DFT results

Formula  Theory  Remark  Dissociation energy D_0 [eV]
the gas-phase dissociation MoO2MeCl⁻ → MoO2Cl⁻ + CH3  ωB97M-V//ωB97X-D3(BJ)  not checked against measurements; a ground state's spin is unsure  2.64